At the HSE06+D3(BJ) level, TaNbCSe2 (Cm) shows a volume per atom of 16.2 Å^3/atom.
At the DFT (PBEsol) level, BaNi3 (R-3m) shows a density of states within about 0.2 eV of the Fermi energy of 0.997 states/eV per atom, a mean Fermi velocity ⟨v$_F$⟩ of 2.526 10⁵ m/s, a polycrystalline shear modulus in the Voigt-Reuss-Hill approximation of 34.45 GPa, a VRH-averaged elastic modulus E of 90.54 GPa, an elastic stiffness coefficient c$_{11}$ of 209.4 GPa and an elastic stiffness coefficient c$_{12}$ of 64.31 GPa.
At the DFT (r2SCAN) level, Hf6Ni2CO (C2/m) shows an average bond length from C to its 6 closest atoms of 2.274 Å and an average bond length from O to its 6 closest atoms of 2.293 Å.
According to WC, the (10-10) surface of SrAu2Cu (R-3m) (10.2 Å film) has a density of states within about 0.2 eV of the Fermi energy of 0.335 states/eV per atom.
At the hybrid DFT (HSE06) level, an In$_3$CuIr$_2$Mg$_3$(10$\bar{1}$0) slab (P$\bar{6}$2m) (19.8 Å thick film) (remark: doubtful: it includes the strain energy of another functional's geometry) shows a surface formation energy of 1.31 J m⁻².
At the PET-MAD-S 1.6 (machine-learned potential) level, AuPtNb (Cmcm) shows a volume per atom of 16.6 Å^3/atom.
According to HSE12s, the (11-20) surface of Mg2Pd4AuBi (R-3m) (9.1 Å film) has a WF of 4.29 eV.
At the hybrid DFT (HSE06) level, a neutral Ca-on-Pt antisite in Ni$_6$Pt$_2$LaCaB$_2$ (P6/mmm) (calculated in a cell of 36 atoms) (remark: doubtful: the average over energy may be far from the value at the Fermi level itself, and can even change the other way) shows a density of states within about 0.4 eV of the Fermi energy of 0.267 states/eV per atom.
According to DFT (PBEsol), a neutral O vacancy (site 1 of 10) in TaNbV2O10 (P1) (28-atom cell, from the pure elements) (remark: doubtful: it relaxed to a cell whose proportions differ from the given one's by over 8%) has a defect formation energy of 2.04 eV.
At the DFT (r2SCAN) level, a (001) film of ThC (about 8 Å thick, with Zr for the outermost Th) shows a density of states within about 0.2 eV of the Fermi energy of 0.426 states/eV per atom.
At the r2SCAN+D3(BJ)-ATM level, In$_2$BaTe$_4$ (P4/nbm) shows a volume per atom of 37.8 Å^3/atom.
According to DFT (PBEsol), a substitutional Ti impurity at the Ta site in Ru$_5$Nb$_2$Ta (Pbam) (site fraction 1/4) has a ΔE$_{sub}$ of -0.52 eV.
At the MACE-MPA-0 (machine-learned potential) level, a neutral Cd vacancy (site 1 of 3) in Cd$_3$LiCsO$_4$ (Cm) (27-site supercell, all Δμ = 0 relative to the elemental phases) shows a defect formation energy of 3.36 eV.
At the hybrid DFT (HSE06) level, a neutral I vacancy (site 1 of 3) in LiNa$_4$I$_5$ (Immm) (calculated in a cell of 50 atoms) shows a theoretical largest energy gap near the Fermi level of 3.378 eV, a theoretical electronic gap between occupied and empty levels of 0.765 eV, a net spin magnetization integrated over the cell of 1 Bohr magnetons and a largest on-site spin moment of 0.012 Bohr magnetons.
According to DFT (r2SCAN), a substitutional Be impurity at the Mg site in Hg$_2$MgTe$_3$ (Imm2) (site fraction 1/5) has a lattice parameter a of 4.602 Å, a cell length b of 13.73 Å, a lattice parameter c of 6.448 Å, a ⟨d⟩ from the doped site to its 4 NNs of 2.495 Å and a volumetric strain based on volume per atom of -2.666 %.
At the DFT (r2SCAN) level, AuZnRbTe$_2$ (Cmme) shows a m$_h$* (harmonic average over directions) of 0.560 m_0.
At the MS2 level, Pd$_3$Ti$_3$Ge$_2$Si (P$\bar{6}$2m) (remark: doubtful: the average over energy may be far from the value at the Fermi level itself, and can even change the other way) shows a density of states within about 0.4 eV of the Fermi energy of 0.594 states/eV per atom.
According to DFT (r2SCAN), a (110)-oriented slab of NiPtFe$_4$ (~8 Å thick, indexed on the ordered crystal's axes, outermost Fe replaced by Co) has a WF of 4.86 eV.
According to DFT (PBEsol), Ga2AlPAs2 (Imm2) has an incompressibility of 76 GPa.
According to hybrid DFT (HSE06), AlHf$_3$C (Cmcm) (remark: doubtful: it includes the strain energy of another functional's geometry) has a formation energy from the elements of -0.69 eV atom⁻¹.
At the DFT (r2SCAN) level, the (100) surface of AuAg8 (I4/mmm) (12.9 Å film) (remark: doubtful) shows a density of states within about 0.2 eV of the Fermi energy of 0.258 states/eV per atom.
At the hybrid DFT (HSE06) level, an Al$_2$In$_3$Sb$_5$(100) slab (I$\bar{4}$m2) (9.0 Å thick film) shows a surface formation energy of 0.48 J m⁻².
At the HSE12 level, an InCuPd$_2$Sc$_4$(10$\bar{1}$0) slab (R$\bar{3}$m) (6.8 Å thick film) (remark: doubtful: it includes the strain energy of another functional's geometry) shows a surface formation energy of 1.41 J m⁻².
At the HISS+SOC level, an AuAsO$_3$(100) slab (C2/m) (9.7 Å thick film) shows a theoretical VBM–CBM gap of 1.36 eV.